Simulation summary

compound, space group, case, theory, result
rhombohedral CuAl, R-3m, "(11-20) surface, film thickness 4.1 Å", DFT (PBEsol), density of states within about 0.2 eV of the Fermi energy 0.611 states/eV per atom
CoFe, -, "film, in (010) orientation,, ~8 Å slab cut parallel to {110} of the cubic parent structure, with Ru occupying the outermost Fe sites", optB86b-vdW, density of states within about 0.2 eV of the Fermi energy 1.361 states/eV per atom; spin polarization near the Fermi level -35.67 %; maximum site-projected spin moment 2.532 Bohr magnetons
monoclinic PbGe5, C2/m, "(001) surface, film thickness 9.8 Å", RPBE+D3, density of states within about 0.2 eV of the Fermi energy 0.335 states/eV per atom
tetragonal HfTi3, P4/mmm, -, DFT (PBE), density of states within about 0.2 eV of the Fermi energy 1.794 states/eV per atom
orthorhombic WMn, Cmm2, "(010) surface, film thickness 8.5 Å", DFT (PBEsol), density of states within about 0.2 eV of the Fermi energy 1.095 states/eV per atom; spin polarization near the Fermi level 25.80 %; maximum site-projected spin moment 2.192 Bohr magnetons
Cu, -, "film, in (001) orientation,, roughly 7 Å in thickness, outermost Cu sites occupied by Ru", DFT (PBEsol), density of states within about 0.2 eV of the Fermi energy 1.120 states/eV per atom
B2 NiMn, Pm-3m, "(110) surface, film thickness 6.2 Å", DFT (PBEsol), density of states within about 0.2 eV of the Fermi energy 0.721 states/eV per atom; spin polarization near the Fermi level -22.54 %; maximum site-projected spin moment 3.648 Bohr magnetons
antifluorite Be2B, -, "(110) surface, film thickness 9.7 Å", PBEsol+D3(BJ), density of states within about 0.2 eV of the Fermi energy 0.260 states/eV per atom